{"formula": "rhombohedral BeZn₄S₃Te₂", "sg": "R3m", "case": "(112̄0) surface, film 3.9 angstroms in thickness", "xc": "hybrid DFT (HSE06)", "surface energy [J/m2]": 0.1}